Relaxed structures from a DFT study of TaCl5 adsorbed on bare monoclinic HfO2(001)

They can include metastable forms and reference structures, such as a clean host or a free molecule. Learned potentials proposed many of the starting structures, and made any amorphous part.

A slab (Cl5Hf32O64Ta), relaxed in r2SCAN+rVV10 with the first 24 atoms held:
102
Lattice="10.179 0 0 0 10.3684 0 0 0 31" pbc="T T F"
O 4.043 3.686 5
O 9.132 3.686 5
O 4.043 8.87 5
O 9.132 8.87 5
O 1.29 1.035 5.263
O 6.38 1.035 5.263
O 1.29 6.219 5.263
O 6.38 6.219 5.263
Hf 2.806 4.949 5.895
Hf 7.896 4.949 5.895
Hf 2.806 10.133 5.895
Hf 7.896 10.133 5.895
Hf 0.106 2.399 6.099
Hf 5.196 2.399 6.099
Hf 0.106 7.583 6.099
Hf 5.196 7.583 6.099
O 1.55 3.67 6.667
O 6.64 3.67 6.667
O 1.55 8.854 6.667
O 6.64 8.854 6.667
O 3.633 1.3 6.998
O 8.723 1.3 6.998
O 3.633 6.484 6.998
O 8.723 6.484 6.998
O 3.918 3.961 7.61
O 9.017 3.964 7.585
O 3.925 9.152 7.593
O 9.014 9.155 7.593
O 0.872 1.607 7.983
O 5.968 1.592 7.983
O 0.873 6.788 7.984
O 5.963 6.783 7.992
Hf 2.45 2.824 8.49
Hf 7.567 2.798 8.466
Hf 2.461 8.004 8.473
Hf 7.547 8.008 8.467
Hf 4.742 0.241 8.814
Hf 9.835 0.244 8.819
Hf 4.757 5.412 8.821
Hf 9.822 5.427 8.809
O 1.225 4.195 9.302
O 6.326 4.157 9.289
O 1.23 9.368 9.296
O 6.308 9.358 9.301
O 3.197 1.314 9.721
O 8.294 1.315 9.715
O 3.198 6.49 9.709
O 8.262 6.509 9.723
O 8.712 3.869 10.191
O 3.58 9.025 10.207
O 8.654 9.046 10.199
O 3.58 3.868 10.254
O 0.504 1.052 10.628
O 0.428 6.215 10.631
O 5.553 1.006 10.656
O 5.523 6.145 10.677
Hf 7.134 4.913 11.11
Hf 2.05 5.04 11.108
Hf 7.113 10.116 11.12
Hf 2.069 10.166 11.105
Hf 4.351 2.391 11.491
Hf 9.51 2.435 11.479
Hf 4.284 7.519 11.487
Hf 9.338 7.544 11.458
O 0.723 8.861 11.938
O 5.967 3.543 11.962
O 0.94 3.636 12.006
O 5.876 8.746 11.957
O 8.013 1.23 12.305
O 2.893 1.25 12.34
O 7.884 6.382 12.342
O 2.659 6.586 12.276
O 8.332 3.852 12.864
O 3.124 9.117 12.889
O 8.201 9.053 12.913
O 3.316 3.953 13.113
O 5.261 1.51 13.312
O 0.213 1.587 13.287
O 5.136 6.638 13.333
O 0.063 6.718 13.26
Hf 6.917 2.555 13.745
Hf 1.553 7.988 13.664
Hf 1.616 2.921 13.944
Hf 6.584 7.985 13.857
Hf 9.212 0.158 13.957
Hf 3.93 0.261 14.048
Hf 8.98 5.448 14.057
Hf 4.403 5.119 14.369
O 5.977 4.043 14.699
O 0.255 4.171 14.685
O 0.477 9.314 14.656
O 5.417 9.35 14.677
O 7.957 1.306 14.928
O 2.682 1.48 14.944
O 7.776 6.755 14.934
O 2.725 6.77 14.973
Cl 2.922 4.187 16.284
Cl 5.132 6.505 16.568
Cl 0.394 6.58 16.93
Ta 2.688 6.772 16.859
Cl 2.862 9.028 17.124
Cl 2.994 6.064 19.039

A slab (Cl5Hf32O64Ta), relaxed in r2SCAN+rVV10 with the first 24 atoms held:
102
Lattice="10.179 0 0 0 10.3684 0 0 0 31" pbc="T T F"
O 4.043 3.686 5
O 9.132 3.686 5
O 4.043 8.87 5
O 9.132 8.87 5
O 1.29 1.035 5.263
O 6.38 1.035 5.263
O 1.29 6.219 5.263
O 6.38 6.219 5.263
Hf 2.806 4.949 5.895
Hf 7.896 4.949 5.895
Hf 2.806 10.133 5.895
Hf 7.896 10.133 5.895
Hf 0.106 2.399 6.099
Hf 5.196 2.399 6.099
Hf 0.106 7.583 6.099
Hf 5.196 7.583 6.099
O 1.55 3.67 6.667
O 6.64 3.67 6.667
O 1.55 8.854 6.667
O 6.64 8.854 6.667
O 3.633 1.3 6.998
O 8.723 1.3 6.998
O 3.633 6.484 6.998
O 8.723 6.484 6.998
O 3.927 3.959 7.586
O 9.009 3.969 7.596
O 9.009 9.143 7.621
O 3.922 9.155 7.581
O 0.883 1.577 7.994
O 5.968 1.598 7.977
O 0.889 6.766 7.959
O 5.973 6.775 7.963
Hf 2.46 2.821 8.474
Hf 7.547 2.817 8.476
Hf 2.471 7.984 8.46
Hf 7.541 7.993 8.488
Hf 9.847 0.224 8.84
Hf 4.729 0.251 8.808
Hf 4.763 5.411 8.807
Hf 9.82 5.443 8.804
O 6.309 4.147 9.331
O 1.199 4.17 9.297
O 6.324 9.385 9.291
O 1.184 9.275 9.359
O 3.19 1.327 9.728
O 8.299 1.323 9.734
O 3.226 6.501 9.698
O 8.281 6.492 9.704
O 3.558 3.857 10.187
O 8.663 3.866 10.219
O 3.601 9.059 10.15
O 8.686 9.063 10.286
O 5.562 1.061 10.631
O 5.616 6.24 10.575
O 0.508 6.27 10.603
O 0.465 0.99 10.674
Hf 2.025 4.945 11.089
Hf 7.15 5.001 11.133
Hf 7.125 10.183 11.095
Hf 2.035 10.067 11.152
Hf 4.394 7.603 11.411
Hf 4.255 2.347 11.487
Hf 9.415 2.378 11.46
Hf 9.529 7.612 11.534
O 6.014 8.775 11.926
O 0.762 3.631 11.951
O 5.727 3.784 12.026
O 0.838 8.858 12.213
O 2.809 1.146 12.345
O 2.893 6.43 12.276
O 8.038 6.477 12.322
O 7.864 1.307 12.367
O 3.099 3.831 12.84
O 3.312 8.964 12.78
O 8.176 3.952 12.909
O 5.327 6.686 13.167
O 8.3 9.146 13.165
O 0.061 1.546 13.311
O 5.142 1.532 13.272
O 0.267 6.648 13.25
Hf 6.591 2.82 13.776
Hf 1.982 7.611 13.829
Hf 1.523 2.831 13.862
Hf 4.249 5.192 13.851
Hf 6.695 7.999 13.854
Hf 9.079 5.455 14.044
Hf 3.859 0.16 14.086
Hf 8.825 0.477 14.136
O 5.495 9.366 14.643
O 0.313 4.143 14.712
O 5.566 4.11 14.815
O 2.748 1.655 14.881
O 3.011 6.273 14.861
O 7.773 6.652 14.923
O 7.605 1.651 15.006
O 2.458 9.199 15.209
Cl 0.478 7.344 16.091
Cl 10.089 0.223 16.263
Ta 1.984 9.064 17.062
Cl 3.012 0.599 17.738
Cl 3.59 7.62 17.689
Cl 0.643 8.85 18.934

A slab (Cl5Hf32O64Ta), relaxed in r2SCAN+rVV10 with the first 24 atoms held:
102
Lattice="10.179 0 0 0 10.3684 0 0 0 31" pbc="T T F"
O 4.043 3.686 5
O 9.132 3.686 5
O 4.043 8.87 5
O 9.132 8.87 5
O 1.29 1.035 5.263
O 6.38 1.035 5.263
O 1.29 6.219 5.263
O 6.38 6.219 5.263
Hf 2.806 4.949 5.895
Hf 7.896 4.949 5.895
Hf 2.806 10.133 5.895
Hf 7.896 10.133 5.895
Hf 0.106 2.399 6.099
Hf 5.196 2.399 6.099
Hf 0.106 7.583 6.099
Hf 5.196 7.583 6.099
O 1.55 3.67 6.667
O 6.64 3.67 6.667
O 1.55 8.854 6.667
O 6.64 8.854 6.667
O 3.633 1.3 6.998
O 8.723 1.3 6.998
O 3.633 6.484 6.998
O 8.723 6.484 6.998
O 3.917 3.964 7.594
O 9.013 3.967 7.601
O 3.929 9.145 7.58
O 9.017 9.153 7.588
O 0.881 1.593 7.973
O 5.973 1.594 7.974
O 0.876 6.767 7.995
O 5.972 6.775 7.974
Hf 2.462 2.807 8.476
Hf 7.545 2.825 8.482
Hf 2.463 7.998 8.461
Hf 7.559 7.993 8.468
Hf 4.752 0.234 8.803
Hf 9.835 0.245 8.808
Hf 4.75 5.421 8.81
Hf 9.835 5.41 8.843
O 6.305 4.173 9.304
O 6.314 9.34 9.295
O 1.231 9.373 9.276
O 1.192 4.117 9.359
O 3.219 1.321 9.711
O 8.297 1.319 9.723
O 3.182 6.495 9.723
O 8.277 6.494 9.746
O 3.579 3.868 10.203
O 8.665 3.868 10.212
O 3.582 9.043 10.17
O 8.681 9.027 10.188
O 5.588 1.028 10.61
O 0.505 1.056 10.637
O 5.56 6.218 10.613
O 0.442 6.183 10.673
Hf 2.04 4.952 11.138
Hf 7.143 5.002 11.139
Hf 2.03 10.11 11.092
Hf 7.159 10.139 11.097
Hf 4.382 2.401 11.44
Hf 4.295 7.546 11.436
Hf 9.408 2.381 11.48
Hf 9.359 7.541 11.509
O 0.81 8.739 11.904
O 5.938 3.625 11.957
O 5.863 8.831 11.974
O 0.663 3.828 12.17
O 2.871 1.242 12.315
O 7.988 1.204 12.32
O 2.835 6.407 12.33
O 7.844 6.473 12.41
O 3.169 9.049 12.834
O 8.234 9.089 12.841
O 8.303 3.79 12.879
O 3.193 3.862 12.885
O 5.288 1.508 13.215
O 5.215 6.692 13.197
O 0.173 1.53 13.273
O 0.115 6.687 13.337
Hf 1.827 2.546 13.815
Hf 6.708 2.792 13.847
Hf 1.619 7.958 13.793
Hf 6.616 8.031 13.766
Hf 4.051 0.176 13.944
Hf 9.684 4.897 13.879
Hf 9.094 0.184 14.051
Hf 4.016 5.416 14.081
O 0.599 9.445 14.565
O 5.469 9.353 14.617
O 5.416 4.029 14.662
O 7.889 1.516 14.905
O 0.877 3.934 14.856
O 2.727 6.68 14.908
O 2.884 1.359 14.98
O 8.298 5.389 15.258
Cl 8.229 8.481 15.754
Cl 5.672 6.643 16.138
Ta 7.932 5.991 16.986
Cl 10.159 6.154 17.483
Cl 7.372 4.004 17.87
Cl 7.354 7.338 18.795

A slab (Cl5Hf32O64Ta), relaxed in r2SCAN+rVV10 with the first 24 atoms held:
102
Lattice="10.179 0 0 0 10.3684 0 0 0 31" pbc="T T F"
O 4.043 3.686 5
O 9.132 3.686 5
O 4.043 8.87 5
O 9.132 8.87 5
O 1.29 1.035 5.263
O 6.38 1.035 5.263
O 1.29 6.219 5.263
O 6.38 6.219 5.263
Hf 2.806 4.949 5.895
Hf 7.896 4.949 5.895
Hf 2.806 10.133 5.895
Hf 7.896 10.133 5.895
Hf 0.106 2.399 6.099
Hf 5.196 2.399 6.099
Hf 0.106 7.583 6.099
Hf 5.196 7.583 6.099
O 1.55 3.67 6.667
O 6.64 3.67 6.667
O 1.55 8.854 6.667
O 6.64 8.854 6.667
O 3.633 1.3 6.998
O 8.723 1.3 6.998
O 3.633 6.484 6.998
O 8.723 6.484 6.998
O 3.92 3.96 7.595
O 9.019 3.969 7.586
O 9.024 9.146 7.582
O 3.921 9.152 7.593
O 0.876 1.592 7.994
O 5.96 1.604 7.998
O 0.877 6.784 7.974
O 5.956 6.785 7.979
Hf 2.453 2.827 8.482
Hf 7.558 2.811 8.463
Hf 2.462 7.999 8.476
Hf 7.569 7.974 8.463
Hf 4.755 0.228 8.823
Hf 9.835 0.222 8.819
Hf 4.753 5.413 8.811
Hf 9.825 5.436 8.809
O 1.216 4.189 9.309
O 6.316 4.154 9.293
O 1.208 9.33 9.344
O 6.356 9.38 9.258
O 3.189 1.314 9.732
O 8.274 1.302 9.737
O 8.243 6.436 9.664
O 3.203 6.495 9.727
O 3.552 3.844 10.214
O 8.664 3.837 10.187
O 8.733 9.025 10.18
O 3.595 9.05 10.179
O 5.564 6.164 10.618
O 0.502 6.28 10.62
O 5.506 0.947 10.707
O 0.444 1.018 10.654
Hf 2.042 4.983 11.114
Hf 7.15 4.971 11.086
Hf 7.163 10.101 11.09
Hf 2.082 10.209 11.113
Hf 4.365 7.579 11.432
Hf 4.263 2.339 11.499
Hf 9.351 2.358 11.462
Hf 9.601 7.697 11.538
O 6.057 8.634 11.833
O 5.823 3.636 11.94
O 0.711 3.667 11.945
O 0.951 8.926 12.161
O 8.095 6.468 12.263
O 2.686 1.32 12.36
O 7.825 1.264 12.364
O 2.859 6.485 12.361
O 8.331 9.141 12.832
O 3.091 3.931 12.879
O 8.188 3.912 12.882
O 3.481 9.008 12.869
O 5.321 6.643 13.225
O 0.008 1.521 13.312
O 0.3 6.776 13.302
O 5.078 1.552 13.354
Hf 1.525 2.806 13.742
Hf 6.935 7.76 13.68
Hf 6.524 2.898 13.803
Hf 9.223 5.376 13.924
Hf 1.907 7.975 13.912
Hf 4.021 5.394 13.997
Hf 8.765 0.424 14.11
Hf 4.299 10.307 14.248
O 5.929 9.259 14.516
O 0.468 4.171 14.664
O 5.396 4.176 14.754
O 7.873 6.417 14.861
O 7.535 1.629 14.959
O 2.867 6.63 14.984
O 2.673 1.789 15.096
O 2.5 9.62 15.157
Cl 9.827 8.809 15.331
Cl 10.143 1.4 16.396
Ta 2.242 0.669 16.593
Cl 4.701 0.38 16.75
Cl 1.764 9.313 18.063
Cl 2.561 2.266 18.226
